Relaxed structures from a DFT study of the etch step (*Si)GeCl3 + *Si-Cl → *Si-*Si + GeCl4(g), where the two that stay were already bonded before the step (GeCl4 leaving, with a neighbour's Cl; once the site has reacted with 2 HCl) on Si0.5Ge0.5(100)-(2×1), with one Cl on each dimer atom

They can include metastable forms, forms that only their symmetry keeps from distorting, and reference structures, such as a clean host or a free molecule. Many lattices were held, and may come from another functional. Learned potentials proposed many of the starting structures, and made any amorphous part.

A slab (10 Cl, 28 Ge, 18 H and 28 Si atoms), relaxed in r2SCAN+rVV10 with the first 32 atoms held:
84
Lattice="11.0667 0 0 0 11.0667 0 0 0 27.5" pbc="T T F"
H 3.596 0.844 6.008
H 9.13 0.837 6.005
H 4.705 1.918 6.013
H 10.255 1.961 6.027
H 0.814 3.578 6.035
H 6.37 3.603 6.013
H 1.926 4.693 6.019
H 7.489 4.716 6.039
H 9.122 6.337 6.039
H 3.593 6.367 6
H 4.722 7.495 6.027
H 10.248 7.492 6.04
H 0.82 9.111 6.042
H 6.348 9.117 6.04
H 1.931 10.231 6.012
H 7.464 10.232 6.009
Ge 2.767 0 6.954
Ge 8.3 0 6.954
Si 0 2.767 6.954
Ge 5.533 2.767 6.954
Ge 2.767 5.533 6.954
Si 8.3 5.533 6.954
Si 0 8.3 6.954
Si 5.533 8.3 6.954
Si 1.383 1.383 8.337
Ge 6.917 1.383 8.337
Si 4.15 4.15 8.337
Ge 9.683 4.15 8.337
Si 1.383 6.917 8.337
Si 6.917 6.917 8.337
Ge 4.15 9.683 8.337
Ge 9.683 9.683 8.337
Si 2.732 2.803 9.664
Si 0.048 5.529 9.703
Ge 5.538 5.527 9.718
Ge 2.711 8.302 9.75
Si 8.26 8.309 9.685
Si 5.568 11.043 9.708
Ge 0.002 0.027 9.767
Ge 8.341 2.725 9.773
Ge 4.134 1.372 10.972
Si 6.943 4.131 11.044
Ge 9.652 6.913 11.009
Si 1.365 4.127 11.101
Si 1.346 9.693 11.143
Si 9.717 1.378 11.218
Ge 4.145 6.939 11.167
Ge 6.937 9.685 11.179
Si 8.278 5.506 12.338
Ge 5.574 2.735 12.375
Si 2.794 11.058 12.366
Si 0.042 2.746 12.525
Ge 2.728 5.51 12.549
Ge 10.975 8.304 12.52
Si 5.52 8.316 12.57
Ge 8.357 0.023 12.704
Si 6.953 6.856 13.727
Si 1.518 1.369 13.779
Ge 9.665 4.187 13.809
Si 4.139 9.774 13.827
Ge 4.268 4.153 13.85
Ge 1.318 6.934 13.949
Ge 6.849 1.433 14.04
Si 9.843 9.771 14.095
H 8.026 7.702 14.302
Si 4.967 0.467 15.148
Ge 3.334 2.28 15.072
Si 6.036 5.165 15.083
Ge 2.326 8.846 15.085
Si 0.707 10.711 15.115
Ge 7.759 3.424 15.152
Si 10.764 5.751 15.211
H 9.67 6.675 15.592
Ge 8.854 9.283 16.266
Cl 7.008 8.291 16.746
Cl 8.469 0.233 16.916
Cl 0.492 4.913 16.883
Cl 0.685 0.337 17.039
Cl 5.376 5.538 16.979
Cl 5.118 0.037 17.133
Cl 2.88 8.306 17.108
Cl 3.027 2.793 17.152
Cl 8.277 3.374 17.261
Cl 10.261 8.426 17.65

A slab (10 Cl, 28 Ge, 18 H and 28 Si atoms), relaxed in r2SCAN+rVV10 with the first 32 atoms held:
84
Lattice="11.0667 0 0 0 11.0667 0 0 0 27.5" pbc="T T F"
H 3.596 0.844 6.008
H 9.13 0.837 6.005
H 4.705 1.918 6.013
H 10.255 1.961 6.027
H 0.814 3.578 6.035
H 6.37 3.603 6.013
H 1.926 4.693 6.019
H 7.489 4.716 6.039
H 9.122 6.337 6.039
H 3.593 6.367 6
H 4.722 7.495 6.027
H 10.248 7.492 6.04
H 0.82 9.111 6.042
H 6.348 9.117 6.04
H 1.931 10.231 6.012
H 7.464 10.232 6.009
Ge 2.767 0 6.954
Ge 8.3 0 6.954
Si 0 2.767 6.954
Ge 5.533 2.767 6.954
Ge 2.767 5.533 6.954
Si 8.3 5.533 6.954
Si 0 8.3 6.954
Si 5.533 8.3 6.954
Si 1.383 1.383 8.337
Ge 6.917 1.383 8.337
Si 4.15 4.15 8.337
Ge 9.683 4.15 8.337
Si 1.383 6.917 8.337
Si 6.917 6.917 8.337
Ge 4.15 9.683 8.337
Ge 9.683 9.683 8.337
Si 2.72 2.808 9.66
Si 0.046 5.526 9.705
Ge 5.543 5.525 9.716
Ge 2.74 8.283 9.747
Si 8.254 8.302 9.682
Si 5.552 11.04 9.714
Ge 0.013 0.028 9.757
Ge 8.332 2.751 9.791
Ge 4.114 1.388 10.978
Ge 9.669 6.927 11.008
Si 1.365 4.125 11.111
Si 6.95 4.187 11.09
Si 1.37 9.675 11.104
Si 9.722 1.383 11.195
Ge 4.153 6.9 11.189
Ge 6.919 9.671 11.166
Ge 5.538 2.774 12.372
Si 8.294 5.582 12.406
Si 2.766 11.053 12.374
Si 0.038 2.75 12.533
Ge 10.988 8.356 12.486
Ge 2.732 5.469 12.592
Si 5.525 8.274 12.592
Ge 8.425 11.017 12.616
Si 1.454 1.333 13.843
Ge 9.643 4.182 13.822
Si 4.104 9.726 13.805
Ge 6.871 1.373 13.861
Si 6.895 6.817 13.855
Ge 1.275 6.91 13.919
Ge 4.188 4.046 13.968
Si 9.538 9.468 14.098
Si 0.43 10.484 14.665
H 7.717 7.61 14.812
Ge 2.236 8.847 15.043
Si 5.094 0.353 15.061
Ge 7.742 3.291 15.096
Si 6.007 5.051 15.116
Ge 3.351 2.078 15.158
Si 10.82 5.667 15.243
H 9.829 6.55 15.905
Cl 0.782 4.625 16.684
Cl 5.701 10.828 16.935
Cl 0.14 0.444 17.016
Cl 5.586 5.636 17.042
Cl 8.32 2.879 17.161
Cl 2.625 8.621 17.181
Cl 3.087 2.358 17.305
Cl 10.047 8.356 17.96
Ge 10.497 10.279 18.679
Cl 8.765 0.142 19.428
Cl 0.966 10.263 20.115

A slab (6 Cl, 27 Ge, 18 H and 28 Si atoms), relaxed in r2SCAN+rVV10 with the first 32 atoms held:
79
Lattice="11.0667 0 0 0 11.0667 0 0 0 27.5" pbc="T T F"
H 3.596 0.844 6.008
H 9.13 0.837 6.005
H 4.705 1.918 6.013
H 10.255 1.961 6.027
H 0.814 3.578 6.035
H 6.37 3.603 6.013
H 1.926 4.693 6.019
H 7.489 4.716 6.039
H 9.122 6.337 6.039
H 3.593 6.367 6
H 4.722 7.495 6.027
H 10.248 7.492 6.04
H 0.82 9.111 6.042
H 6.348 9.117 6.04
H 1.931 10.231 6.012
H 7.464 10.232 6.009
Ge 2.767 0 6.954
Ge 8.3 0 6.954
Si 0 2.767 6.954
Ge 5.533 2.767 6.954
Ge 2.767 5.533 6.954
Si 8.3 5.533 6.954
Si 0 8.3 6.954
Si 5.533 8.3 6.954
Si 1.383 1.383 8.337
Ge 6.917 1.383 8.337
Si 4.15 4.15 8.337
Ge 9.683 4.15 8.337
Si 1.383 6.917 8.337
Si 6.917 6.917 8.337
Ge 4.15 9.683 8.337
Ge 9.683 9.683 8.337
Si 2.719 2.808 9.66
Si 0.048 5.524 9.702
Ge 5.547 5.522 9.715
Ge 2.744 8.28 9.743
Si 8.253 8.304 9.68
Si 5.547 11.043 9.715
Ge 0.011 0.031 9.761
Ge 8.331 2.752 9.791
Ge 4.104 1.386 10.984
Ge 9.653 6.909 10.998
Si 1.367 4.128 11.109
Si 6.942 4.177 11.096
Si 1.369 9.667 11.097
Si 9.726 1.396 11.201
Ge 4.159 6.898 11.186
Ge 6.918 9.672 11.162
Ge 5.531 2.767 12.384
Si 8.286 5.574 12.409
Si 2.751 11.047 12.383
Si 0.034 2.773 12.543
Ge 11.007 8.313 12.464
Ge 2.745 5.46 12.59
Si 5.531 8.275 12.588
Ge 8.402 11.042 12.609
Ge 9.65 4.215 13.847
Si 4.119 9.732 13.799
Si 1.46 1.376 13.858
Ge 6.87 1.388 13.885
Si 6.904 6.826 13.856
Ge 1.299 6.9 13.915
Ge 4.199 4.052 13.987
Si 9.594 9.517 14.042
Si 0.495 10.475 14.528
H 7.747 7.63 14.787
Ge 2.256 8.843 15.021
Si 5.093 0.354 15.075
Ge 7.761 3.3 15.121
Si 6.021 5.063 15.133
Ge 3.356 2.081 15.179
Si 10.846 5.695 15.273
H 9.905 6.604 15.974
Cl 0.83 4.612 16.658
Cl 5.655 10.811 16.948
Cl 5.576 5.636 17.053
Cl 8.342 2.845 17.166
Cl 2.569 8.596 17.156
Cl 2.988 2.254 17.312

A slab (6 Cl, 27 Ge, 18 H and 28 Si atoms), relaxed in r2SCAN+rVV10 with the first 32 atoms held:
79
Lattice="11.0667 0 0 0 11.0667 0 0 0 27.5" pbc="T T F"
H 3.596 0.844 6.008
H 9.13 0.837 6.005
H 4.705 1.918 6.013
H 10.255 1.961 6.027
H 0.814 3.578 6.035
H 6.37 3.603 6.013
H 1.926 4.693 6.019
H 7.489 4.716 6.039
H 9.122 6.337 6.039
H 3.593 6.367 6
H 4.722 7.495 6.027
H 10.248 7.492 6.04
H 0.82 9.111 6.042
H 6.348 9.117 6.04
H 1.931 10.231 6.012
H 7.464 10.232 6.009
Ge 2.767 0 6.954
Ge 8.3 0 6.954
Si 0 2.767 6.954
Ge 5.533 2.767 6.954
Ge 2.767 5.533 6.954
Si 8.3 5.533 6.954
Si 0 8.3 6.954
Si 5.533 8.3 6.954
Si 1.383 1.383 8.337
Ge 6.917 1.383 8.337
Si 4.15 4.15 8.337
Ge 9.683 4.15 8.337
Si 1.383 6.917 8.337
Si 6.917 6.917 8.337
Ge 4.15 9.683 8.337
Ge 9.683 9.683 8.337
Si 2.725 2.805 9.67
Si 0.059 5.502 9.704
Ge 5.54 5.529 9.719
Ge 2.745 8.28 9.741
Si 8.253 8.303 9.675
Si 5.55 11.049 9.723
Ge 0.006 0.033 9.758
Ge 8.318 2.765 9.78
Ge 4.103 1.38 11.001
Ge 9.638 6.88 10.968
Si 1.375 4.113 11.14
Si 6.931 4.178 11.096
Si 1.381 9.684 11.092
Si 9.727 1.424 11.182
Ge 4.154 6.905 11.194
Ge 6.911 9.652 11.171
Ge 5.518 2.782 12.392
Si 8.284 5.564 12.405
Ge 11.012 8.246 12.405
Si 2.741 11.059 12.392
Ge 8.362 0.022 12.599
Si 0.045 2.735 12.575
Ge 2.738 5.488 12.613
Si 5.502 8.291 12.613
Si 10.187 10.02 13.704
Ge 9.665 4.214 13.842
Si 6.936 6.866 13.844
Si 4.074 9.746 13.823
Si 1.383 1.226 13.878
Ge 6.85 1.42 13.922
Ge 4.208 4.088 14.005
Ge 1.317 6.969 13.951
H 7.83 7.71 14.698
Si 5.05 0.382 15.078
Ge 3.286 2.1 15.145
Ge 7.781 3.323 15.133
Ge 2.191 8.941 15.112
Si 6.058 5.1 15.152
Si 10.849 5.719 15.256
Si 0.451 10.704 15.423
H 9.881 6.622 15.934
Cl 0.806 4.649 16.668
Cl 5.613 10.853 16.957
Cl 5.647 5.649 17.081
Cl 2.816 8.296 17.103
Cl 8.361 2.852 17.17
Cl 2.944 2.256 17.286
